Formula  Space group  expt.  Method  Formation enthalpy [eV per atom]
WTe2  Pmn21  formation enthalpy -38 kJ/mol (single crystal, 298.15 K, fluorine combustion calorimetry)  HSE06  -0.16